Computed values

SrNbSe3 (Pm-3m) / MACE-MPA-0 (machine-learned potential) / formation energy per atom -1.05 eV/atom
ordered Mg0.5Zn0.5S0.875Se0.125 (P3m1) / hybrid DFT (HSE06) / formation energy per atom -1.21 eV/atom
PbPt2Si2 (P6_3/mmc) / DFT-PBEsol / formation energy per atom -0.45 eV/atom
LaPb2Pd (Cmcm) / DFT-PBEsol / formation energy per atom -0.52 eV/atom
Eu2HgSeTe2 (I4/mmm) / DFT-PBEsol / formation energy per atom -1.16 eV/atom
CuS2Y (C2/m) / DFT-PBEsol / formation energy per atom -1.45 eV/atom
GaO6Y3 (R3) / DFT-PBEsol / formation energy per atom -3.13 eV/atom
Hf2Rh3 (I4/mmm) / PET-MAD-S 1.6 (machine-learned potential) / formation energy per atom -0.86 eV/atom
Ni6Al5Si (Cmmm) / DFT-PBEsol / formation energy per atom -0.66 eV/atom
natrochalcite-type Cu2H3O10RbS2 / DFT-PBEsol (remark: not the ground state) / formation energy per atom -1.29 eV/atom
HfSi4Ti2W (Pmm2) / DFT (r2SCAN) / formation energy per atom -0.32 eV/atom
ordered KIn0.5Ga0.5Te2 (C2) / DFT-PBEsol / formation energy per atom -0.62 eV/atom
Cr3Pt7 (C2/m) / DFT-PBEsol / formation energy per atom -0.20 eV/atom
I-Cu2S4W / rev-vdW-DF2 / formation energy per atom -0.53 eV/atom
Fe2ScTi (P4/mmm) / DFT (r2SCAN) (remark: doubtful) / formation energy per atom -0.06 eV/atom
Hf5C4As (Immm) / GAM / formation energy per atom -0.18 eV/atom